PBEsol+DMFT gives CrIr$_3$ (space group Pm-3m, No. 221) (under uniaxial strain of +1.5% in the [111] direction) a largest long-lived d-shell local moment in the paramagnetic state of 1.156 μ_B, a largest instantaneous d-shell magnetic moment of 2.339 μ_B and a quasi-particle mass in units of the bare band mass of 1.855.
PBEsol+DMFT predicts that NbGe$_7$C$_8$ (space group P3m1, No. 156) has a largest long-lived d-shell local moment in the paramagnetic state of 0.156 μ_B, a largest instantaneous d-shell magnetic moment of 1.628 μ_B and a quasi-particle mass in units of the bare band mass of 1.081.
PBEsol+DMFT predicts that Ni4Al3 (space group I4/mmm) has a largest long-lived d-shell local moment in the paramagnetic state of 0.078 μ_B, a largest instantaneous d-shell magnetic moment of 0.962 μ_B and a quasi-particle mass in units of the bare band mass of 1.293.
PBEsol+DMFT predicts that Cr$_2$Mn$_4$Al$_3$ (space group P-3m1, No. 164) has a largest long-lived d-shell local moment in the paramagnetic state of 0.320 μ_B, a largest instantaneous d-shell magnetic moment of 1.969 μ_B and a quasi-particle mass in units of the bare band mass of 1.412.